[r2SCAN] Ba2AuCu [Fm-3m]: crystal density = 7.152 g cm⁻³, avg. NN distance rNN = 3.430 angstrom, unit-cell parameter a = 7.921 angstrom, average nearest-neighbor distance at the 8-coordinate Ba site = 3.430 angstrom